Computed values

r²SCAN+SOC gives InPtTa in No. 216 an average electron effective mass of 0.31 mₑ.
DFT (r2SCAN) gives Br₂NbO in No. 2 an average electron effective mass of 0.83 mₑ.